First-principles data

## SnSSe, freestanding sheet, strained +2% along both in-plane axes
HSE06@PBE results
ionization potential (IP): 6.8 eV

## NaSbBr2Cl2 (space group Pm), +1% biaxial strain in the (100) plane
PBE+D3(BJ) results
atomic volume: 30 A^3/atom

## intermetallic RuIr (space group P6̄m2), under biaxial strain of -3.6% in the (0001) plane
TPSS results
density of states N(E) averaged over approximately EF ± 0.2 eV: 0.985 states/eV per atom
average Fermi velocity: 5.493 10⁵ m/s

## Ga₅InP₃As₃ (space group Pm), -4.5% strain along the [100] axis, no transverse cell relaxation
HSE06@PBE results
calculated bandgap: 1.5 eV